two-atom system of uncharged C and Ti in free space, lowest electronic state found, unrestricted calculation by scalar-relativistic Hartree-Fock (remark: unlike r2SCAN's) → difference between the numbers of majority- and minority-spin electrons at 0.125 Å 2, difference between the numbers of majority- and minority-spin electrons at 0.15 Å 2, difference between the numbers of majority- and minority-spin electrons at 0.2 Å 2, difference between the numbers of majority- and minority-spin electrons at 0.25 Å 2, difference between the numbers of majority- and minority-spin electrons at 0.3 Å 2, difference between the numbers of majority- and minority-spin electrons at 0.35 Å 2
Ru(0001)-(2×2) with 0.25 ML of O in hcp sites, Si atom (in H4NSi3; bonded to H and N, and to O and 2 Ru of the surface; one of 2 alike) of reacted trisilylamine (split into H4NSi3 (on O and Ru) and 5 × H (on Ru)), areal coverage of 0.99 per square nanometer by PBEsol ΔSCF on r2SCAN+rVV10 geometries (remark: its lab check passed, but had no case like this; other products may be lower) → Si 2p3/2 core-level binding energy relative to EF (calibrated against one experimental peak) 100.94 eV
gaseous SiEtF3, name: ethyltrifluorosilane by CCSD(T)//ωB97X-D3(BJ) (remark: the ion is at best metastable; a dipole-bound anion wouldn't show in this basis) → electron affinity (adiabatic) -1.02 eV
gas-phase reaction ReI(CO)5 → ReI(CO)4 + CO by a collision-limit estimate on ωB97M-V//PBE0-D3(BJ) (remark: not checked against measurements) → upper limit of log10 k∞ (k∞ in s⁻¹) at 200 °C 3.6, upper limit of log10 k∞ (k∞ in s⁻¹) at 300 °C 6.2, upper limit of log10 k∞ (k∞ in s⁻¹) at 400 °C 8.0
amorphous In-Ga-Zn-O (In:Ga:Zn = 3:2:1), Ga atom (neighbours O at 1.80, 1.89 and 1.90 Å; nearest metal Zn at 2.66 Å; 1.83 Å from the defect) with the most spin in its sphere at an O vacancy holding one H (charge 0; as H on metal; the missing O was bonded to 1 Ga and 3 Zn; nearest metals Zn at 1.7 Å, Ga at 1.8 Å, Zn at 2.0 Å, In at 3.2 Å and Ga at 3.5 Å) by HSE06 on r2SCAN geometries (remark: not checked against measurements; a learned potential made the glass; this method's Ga and In couplings were 30 to 70% too small in two measured radicals; the isotropic part lacks core polarization; this form is never the stable one in HSE06) → ⁶⁹Ga Fermi-contact hyperfine constant 1695 MHz, ⁶⁹Ga hyperfine tensor eigenvalue closest to zero 1616 MHz, principal value of A(⁶⁹Ga) with the second-largest magnitude 1620 MHz, ⁶⁹Ga hyperfine tensor eigenvalue of greatest magnitude 1850 MHz
reaction TaCp(CO)4* → TaCp(CO)3* + CO* on Si-terminated TaSi2(10-12) by optB88-vdW//rev-vdW-DF2 (remark: the same calculation in rev-vdW-DF2 missed its lab check; the surface itself rearranges; no saddle, and the path may rise further) → energy of the highest point on the proposed path relative to the adsorbed reactant 0.28 eV
gas-phase dissociative ionization e⁻ + ZrCp(NMe2)2 → ZrCp(NMe2) + NMe2⁺ + 2 e⁻ by ωB97M-V//ωB97X-D3(BJ) (remark: not checked against measurements; a ground state's spin is unsure; the ion is taken intact, though it has a lower isomer) → thermochemical threshold Eth(0 K) 12.70 eV
free-standing SnO2(101) thin film (rutile, P42/mnm, 7 cation layers), uncovered surfaces by r2SCAN+rVV10 (remark: not checked against measurements; the k-mesh can miss a band edge) → energy from the valence band maximum to the vacuum level (average of both surfaces) 7.54 eV, χ (mean of both faces) 6.19 eV, calculated Eg (counting any surface states) 1.35 eV
two-atom system of uncharged Fe and Rh in free space, ΔE = E_pair − ΣE_atom, lowest electronic state identified by scalar-relativistic r2SCAN (remark: not checked against measurements) → potential energy of interaction with the atoms 0.25 Å apart 11822.9 eV, potential energy of interaction with the atoms 0.3 Å apart 7578.3 eV, potential energy of interaction with the atoms 0.35 Å apart 5086.0 eV, potential energy of interaction with the atoms 0.4 Å apart 3535.1 eV, potential energy of interaction with the atoms 0.45 Å apart 2524.6 eV, potential energy of interaction with the atoms 0.5 Å apart 1853.2 eV
the aqueous conversion of [Zn(CH2N5)2(H2O)4] (octahedral, singlet, ligand bound by 2 ring N) to [Zn(CH2N5)2(H2O)2] (tetrahedral, singlet, ligand bound by 2 ring N), balanced by liquid water; ligand, in any protonation state: 5-aminotetrazolate by r2SCAN-D4/SMD//B3LYP-D4 with no outer waters (remark: not checked against measurements) → standard Gibbs free energy change at 25 °C -0.4 kJ/mol
wurtzite CoO(0001) with 5.7 bridging OH per nm² (a model of cobalt's native oxide), carrying the product of MoCl5 → MoCl4* + Cl*, reaction MoCl4* + H2 → MoHCl3* + HCl, 10 Pa gas pressure, 1.40 nm² cell by transition-state theory on r2SCAN+rVV10 (remark: not checked against measurements; a lower path may exist; a spin crossing wasn't calculated; other bonds change too; the precursor's own reaction is doubtful) → log10 of the site-normalized net reaction rate in s⁻¹ at 150 °C, with competing channels neglected -10.0, log10 of the site-normalized net reaction rate in s⁻¹ at 250 °C, with competing channels neglected -7.1, log10 of the site-normalized net reaction rate in s⁻¹ at 350 °C, with competing channels neglected -5.2, log10 of the site-normalized net reaction rate in s⁻¹ at 450 °C, with competing channels neglected -3.9
O_i in a-In-Zn-O (In:Zn = 1:3), peroxo species when q = 0, r(O–Zn) = 1.98, 2.04, 2.42 Å and, for the partner atom, r(O′–Zn) = 1.98, 2.04 Å by HSE (remark: a learned potential made the glass; not checked against measurements, and a related check on crystals missed; a single hole may be bound too weakly; one site in one model) → E_CBM - E(0/−1) -0.41 eV, E_CBM - E(−1/−2) 1.10 eV, E(0/−1) - E_VBM 2.48 eV, E(−1/−2) - E_VBM 0.97 eV
Al(CH3)3Cl* + Ta(CH3)3Cl* → Ta(CH3)4Cl* + Al(CH3)2Cl* step on the (110) surface of Al3Ta with Al termination by rev-vdW-DF2 (remark: this method missed its lab check; only an estimate, as no saddle converged) → activation barrier from reactants adsorbed at infinite separation 1.43 eV
freestanding (-111)-oriented monoclinic Hf0.5Zr0.5O2 (P21/c) thin film with a thickness of 6 cation layers, Hf and Zr in alternate planes, bare, doped with 2 Y for Hf and 1 O vacancy per 44 Å² cell, dopants in the middle layers by r2SCAN+rVV10 (remark: not checked against measurements; the k-mesh can miss a band edge) → E_vac − E_VBM at the surface with the higher E_vac 6.89 eV, ionisation potential referenced to the lower of the two faces' vacuum levels 6.47 eV, electron affinity χ on the side with the higher vacuum level 3.41 eV, electron affinity (E_vac − EC), lower-E_vac surface 2.99 eV, calculated Eg (counting any surface states) 3.48 eV
gas-phase dissociative electron attachment e⁻ + SiH3Me → SiH2Me + H⁻ by B2GP-PLYP-D3(BJ)//ωB97X-D3(BJ) (remark: not checked against measurements) → thermochemical threshold Eth(0 K) 3.34 eV
amorphous InGaZnO4, reaction Ga-O + H2 → Ga-H + H-O of one molecule with one Ga-O bond, at one 2.01 Å bond picked as typical, with the attacked Ga bonded to 5 O, and the leaving O to 2 Ga and 2 Zn at angles of 89°, 106° and 126° to the bond, with the molecule beside it, before it reacts by r2SCAN+rVV10 (remark: a learned potential made the glass; other bonds change too) → Bader charge on the attacked Ga atom 1.88 e, Bader charge of the leaving oxygen -1.30 e, q_Bader(attacking H of the molecule) 0.02 e, Bader charge q(H) of the transferred atom -0.05 e
zircon-type ZrSiO4, O vacancy (V_{O}), energetically preferred configuration in each charge state by DD-r2SCAN (remark: not checked against measurements) → relaxation volume ΔV_rel of the -1 charge state, Fermi energy at the valence band edge 0.5 Å3, defect relaxation volume in charge state -1 at EF = E_CBM -3.8 Å3
Ir(MeCp)(cod) adsorbed on Ir(211) precovered with 7.7 O per nm², 1.82 nm² cell, cod: 1,5-cyclooctadiene by r2SCAN+rVV10//rev-vdW-DF2 (remark: the same calculation in rev-vdW-DF2 missed its lab check on clean surfaces; an adsorbed state may be short-lived) → adsorption energy, with more negative values meaning stronger binding -2.76 eV
amorphous In-Ga-Zn-O (In:Ga:Zn = 1:2:1), Ga atom (neighbours O at 1.80, 1.87 and 1.92 Å; H at 1.58 Å; nearest metal Zn at 2.93 Å; 1.58 Å from the defect) at an O vacancy holding one H (charge 0; as H on metal; the missing O was bonded to 3 In and 1 Ga; nearest metals Ga at 2.2 Å, In at 2.4 Å, In at 2.5 Å, In at 2.6 Å and Zn at 3.1 Å) by HSE06 on r2SCAN geometries (remark: a learned potential made the glass; it may ionize in a larger cell; this form is never the stable one in HSE06) → spin-up minus spin-down s-electron count in the atomic PAW sphere 0.004 electrons, p component of the local spin magnetization in the PAW sphere 0.008 electrons, spin-up minus spin-down d occupation in the atom's PAW sphere 0.001 electrons
gas-phase dissociative electron attachment e⁻ + SiI(OMe)2 → SiI(OMe)⁻ + OCH3 by CCSD(T)//ωB97X-D3(BJ) (remark: not checked against measurements) → thermochemical threshold Eth(0 K) 2.14 eV
the reaction H2* + O* → OH* + H* on W(110) by harmonic transition-state theory on r2SCAN+rVV10//rev-vdW-DF2 (remark: the same calculation in rev-vdW-DF2 missed its lab check on barriers) → log10(kf/s⁻¹) at 200 °C, per site at unit coverages 1.5, log10(kf/s⁻¹) at 300 °C, per site at unit coverages 3.5, log10(kf/s⁻¹) at 400 °C, per site at unit coverages 4.8, common logarithm of the rate constant of the back reaction in s⁻¹ per site, at 300 °C and unit coverages 6.5
In-substituted Al0.83Sc0.17N in the layered hexagonal phase, kept flat, with In at 16.7% cation-site occupancy, 0 GPa, Al32Sc8In8N48 quasirandom supercell, single configuration by HSE06 on r2SCAN+rVV10 geometries (remark: not checked against measurements) → energy referenced to the wurtzite polymorph 218.4 meV per formula unit
OH-terminated amorphous SiO2 (4.1 OH nm⁻²), band of the O-H stretch of hydrogen-bonded OH bonded to Si (the 3rd highest in wavenumber of 3 such; one mode per cell) at the reacting site before the step O-H* + SiMe3Cl → O-SiMe3* + HCl, cell area 1.5 nm² by r2SCAN+rVV10 (remark: one small patch, and a learned potential made the glass) → average interatomic distance in the bonds that stretch 0.974 Å, bond-parallel Cartesian force constant k∥ between the two bonded atoms 42.7 eV/Å², length of the H···O hydrogen bond 1.70 Å
RuAl (space group Pm-3m), aluminum-on-ruthenium-site plus ruthenium monovacancy pair by RPBE (remark: the same calculation in r2SCAN missed its lab check on diffusion in compounds; uses lower magnetic states in which it wasn't relaxed) → defect formation energy (effective), E_f^eff, for the on-stoichiometry crystal at 300 °C 2.30 eV